Calculations on Ga3AlN2Sb2 in Cmm2 with DFT-PBEsol yield a density of states within about 0.2 eV of the Fermi level of 0.301 states/eV per atom.